First-principles data

compound  system  functional  remark  size of its energy difference between the two domains [eV]
(Y_Hf, V_O) defect pair at the 180° domain wall parallel to (010) in the polar orthorhombic Pca2₁ phase of Hf₀.₅Zr₀.₅O₂  polar layers in register with no change of tetragonal pattern, alternating cation planes normal to c, complex with q = +1 at (0, 0, 0) and (-0.25, -0.25, 0.25) referred to the non-polar parent cell, O site in 3-fold coordination, domain boundary area of 53 Å² per complex  r2SCAN on r2SCAN+rVV10 geometries  not checked against measurements; uncorrected for its images' field, which can attract the wall  0.075